Simulation summary

When CdHg$_{3}$Se$_{4}$ [#121] is calculated with HSE06, the calculated bandgap is 0.23 eV.
When Nb$_{2}$UCsO$_{8}$ [#164] is calculated with HSE06, the calculated bandgap is 3.75 eV.